First-principles data

Task: estimate the r2SCAN result for the rhombohedral PbSnPo$_{2}$ (11$\bar{2}$0) surface (R$\bar{3}$m) (thickness t = 4.6 Å).
Answer: electron affinity 3.69 eV

Q: What does vdW-DF-cx give for a sheet of SnPt2Se6?
A: The electron affinity is 4.30 eV.

Task: estimate the PBEsol result for the tetragonal TiSiO$_{4}$ (100) surface (P$\bar{4}$2$_{1}$m) (thickness t = 10.9 Å).
Answer: electron affinity 5.81 eV

Q: What does rev-vdW-DF2 give for a 2D sheet of orthorhombic ZrGeSSe$_{3}$ (Cmc2$_{1}$) (1 monolayer)?
A: The electron affinity is 4.20 eV.

Q: What does r²SCAN+D3(BJ)+SOC give for the (11-20) surface of Ga4NP2As (P3m1) (9.3 Å film) (remark: doubtful: the cells may differ in a second way, such as a distortion that only some of them made, so their differences needn't come from the stated change)?
A: The electron affinity is 3.83 eV.

Task: estimate the r2SCAN result for the tetragonal CdSn$_{4}$Se$_{5}$ (110) surface (I4/mmm) (thickness t = 11.8 Å).
Answer: electron affinity 3.59 eV

Task: estimate the TM result for a 2D sheet of ordered InTe$_{0.5}$Se$_{0.5}$ (remark: doubtful).
Answer: electron affinity 4.38 eV

Task: estimate the HISS result for the trigonal BaAlSnH (11$\bar{2}$0) surface (P3m1) (thickness t = 4.6 Å).
Answer: electron affinity 3.04 eV

Q: What does PBEsol give for the orthorhombic BaScAuS$_{3}$ (110) surface (Cmcm) (thickness t = 3.8 Å)?
A: The electron affinity is 3.45 eV.

Q: What does PBEsol give for a (010)-cut slab of CaMgO$_{2}$ (~9 Å thick)?
A: The electron affinity is 1.26 eV.

Q: What does r²SCAN+D3(BJ) give for a sheet of MgTe (R-3m) (3 layers)?
A: The electron affinity is 3.05 eV.

Task: estimate the PBEsol result for a sheet of HfSe3.
Answer: electron affinity 5.09 eV

Q: What does r²SCAN+D3(BJ) give for the orthorhombic Sr$_{2}$Sn (001) surface (Pnma) (thickness t = 10.0 Å)?
A: The electron affinity is 2.23 eV.

Task: estimate the r²SCAN+D3(BJ) result for the (010) surface of Be2HgZnSe4 (Cm) (9.7 Å film).
Answer: electron affinity 3.74 eV

Task: estimate the PBEsol result for a 2D sheet of InGeS$_{3}$.
Answer: electron affinity 4.55 eV

Task: estimate the rVV10 result for a 2D sheet of trigonal Hf$_{2}$SnS$_{6}$ (P$\bar{3}$1m) (2-layer slab).
Answer: electron affinity 6.07 eV